Simulation summary

An Ag_Pt center in Pt2PdSi4 (space group R-3m) (site fraction 1/8) was studied in DFT-LDA, where its DOS near EF (about ±0.4 eV) equals 0.325 states/eV per atom.

Within HISS, a neutral Ti_Cu center in Ti2Rh3Cu (space group P-3m1) (36-atom simulation cell) is found to have a DOS near EF (about ±0.4 eV) of 0.383 states/eV per atom.

Within DFT (PBEsol), a Fe_Pt center (next to 2 Mo, 6 Ni and 4 Pt) in MoPt6Ni5 (space group Cmmm) (site fraction 1/18) is found to have a DOS near EF (about ±0.4 eV) of 1.166 states/eV per atom, a spin polarization around the Fermi energy of -24.96 %, a total magnetization of the cell of 9.815 Bohr magnetons and a maximum site-projected spin moment of 2.707 Bohr magnetons.

Within vdW-DF-C09, Mo4Pd3Pt5 (space group C2) is found to have a DOS near EF (about ±0.4 eV) of 0.636 states/eV per atom.

Within HSE06 hybrid DFT, a Si_As center (next to 1 B) in In3B2P2As3 (space group Cm) (site fraction 1/9) is found to have a DOS near EF (about ±0.4 eV) of 0.061 states/eV per atom.

Within DFT (PBEsol), AuAg5 (space group P-62m) is found to have a DOS near EF (about ±0.4 eV) of 0.276 states/eV per atom.

Within r2SCAN meta-GGA, Tl2CuCl2Br2 (space group I4/mmm) is found to have a DOS near EF (about ±0.4 eV) of 0.367 states/eV per atom.

Within r²SCAN-L, a Pt_Ti center (3-fold site) in Ti3C2Si MAX phase (site fraction 1/24) is found to have a DOS near EF (about ±0.4 eV) of 0.348 states/eV per atom.